DFT results

| Compound | Symmetry | System | Functional | Remark | Result |
|---|---|---|---|---|---|
| cyclopentadienyl on the Ru(101̄5) surface | - | 1.69 nm² cell | optB88-vdW//rev-vdW-DF2 | not checked against measurements | adsorbate formation energy averaged over the layer, 4.1 nm⁻², with chemical potentials set by CH₄(g) and H₂(g) 4.45 eV |
| monoclinic ScAl₇N₈ (scandium aluminum nitride) | Cm | point defect Zn_{Sc}, an ordered alloy | DFT-r2SCAN | - | shortest Zn–N bond length, q = 0 1.96 angstrom; Zn dopant offset from the lattice site at q = 0 0.02 angstrom |
| alpha-quartz SiO₂ | - | point defect Cu_{Si}, in its lowest form at each charge | DFT-r2SCAN | the supercell may bias an open shell's anisotropy; not checked against measurements | slope of defect formation energy vs. (001) biaxial tensile strain, charge state -2, Fermi level at VBM -64 meV/%; minimum ∂E_form/∂ε over orientations, uniaxial tension along [100] with lateral relaxation, charge state -2, Fermi level at Ev -39 meV/%; formation energy change per unit tensile strain under [100] uniaxial stress, highest value over orientations, q = -2, EF at the valence band maximum -9 meV/% |
| cubic Cu | Fm3̄m | self-supporting film (orientation (111), thickness 4.95 nm), 24 atomic layers, 300 K, current along [10-1], by projection on atomic spheres | DFT-r2SCAN | - | relative contribution of atomic layer 7 from the top to the ballistic conductance 4.2 %; relative contribution of atomic layer 8 from the top to the ballistic conductance 4.2 %; relative contribution of atomic layer 9 from the top to the ballistic conductance 4.2 %; relative contribution of atomic layer 10 from the top to the ballistic conductance 4.2 %; relative contribution of atomic layer 11 from the top to the ballistic conductance 4.2 %; relative contribution of atomic layer 12 from the top to the ballistic conductance 4.2 % |
| bare amorphous InGaZnO4 | - | N atom (bonded to 2 C and Zr, and to Ga of the surface) of intact adsorbed ZrCp(NMe2)3, coverage 0.86 per nm² | PBEsol ΔSCF on r²SCAN+rVV10 geometries | not checked against measurements; one small patch, and a learned potential made the glass; at best metastable, as a reacted form is lower | N 1s core-level shift relative to N bonded to 2 C and Zr in gas-phase ZrCp(NMe2)3 1.01 eV |
| model native oxide of Cu: Cu₂O(100), bridging OH coverage 5.6 per nm² | - | inhibitor layer of trimethoxy(propyl)silane (bound by Si(nPr)(OMe)3 + H* → SiC5H13O2* + CH4O), 1.43 nm² cell, 0.7 molecules per nm² | r²SCAN+rVV10 | this layer may not form | mean silicon-oxygen bond length to the surface 1.62 angstrom; mean charge of a molecule's largest adsorbed fragment from Bader analysis 0.80 e; inhibitor-induced change in the dipole moment of the cell, relative to the uninhibited surface, positive if its positive end points away from the surface 0.31 e Å |
| diffusion of the interstitial O along the Σ3 (111)[1-10] symmetric tilt grain boundary in CsCl-type RuAl | - | - | DFT-r2SCAN | not checked against measurements | migration barrier along [11̄0] 1.29 eV; migration barrier along [112̄] 1.29 eV; excess migration barrier over bulk for the easiest direction -0.31 eV; migration barrier in the easiest direction minus the bulk's, plus the segregation energy -0.92 eV |
| perovskite cell of 8 CaTiO₃ units with co-substitution of 2 Ca by Y and 2 Ti by Al | - | one quasi-random cell, stress-free, space group P1 | r²SCAN+rVV10 | not checked against measurements | average Al bond length 1.920 angstrom; shortest bond distance involving aluminum 1.902 angstrom; effective co-ordination number of aluminum 6; maximum displacement of aluminum atoms from their ideal sites 0.04 angstrom; maximum displacement of oxygen atoms from their ideal sites 0.56 angstrom |
| polar orthorhombic (Pca21) ZrO2 with Y on 3.12% of the cation sites, Ga on 3.12% of the cation sites and compensating vacancies on 1.56% of the O sites | - | stress-free, one quasi-random Zr30YGaO63 cell, uniform polarization reversal with the polar and spacer layers swapping roles | HSE06 on r²SCAN+rVV10 geometries | - | calculated electronic band gap (at the transition state) 5.25 eV |
| cluster of 2 Rh atoms on the bare (010) surface of α-MoO₃ | - | unreacted with the surface | r²SCAN+rVV10 | this method missed its lab check; an atom lies within the surface | energy of the heaped or upright form less the flat-lying form 0.26 eV |
| Pca2₁ HfO₂ | - | (001) film at +1% biaxial strain, uniform polarization reversal with the polar and spacer layers swapping roles | DFT-PBEsol | the same calculation in r2SCAN+rVV10 missed its lab check; real films switch at far lower fields | intrinsic coercive field from max. dE/dP along the path, forward switching 18.2 MV/cm; intrinsic coercive field from the maximum slope of the switching path, backward 17.6 MV/cm |
| dimer-reconstructed Ge(100)-(2×1) surface with each dimer atom capped by one Cl | - | etch step (*Ge)GeCl3 + *Ge-Cl → *Ge-*Ge + GeCl4(g), where the two that stay were already bonded before the step (GeCl4 leaving, with a neighbour's Cl; once the site has reacted with 2 Cl2), 1.28 nm² cell | r²SCAN+rVV10 | this method missed its lab check on barriers; includes the strain of a crowded layer | energy barrier 0.43 eV; ETS − E_products(ads) 0.63 eV |